[r²SCAN] ordered La2CoSi1.5Ge0.5 (#8): average distance from Ge to its 2 nearest neighbors = 2.456 Å, average distance from Si to its 2 nearest neighbors = 2.402 Å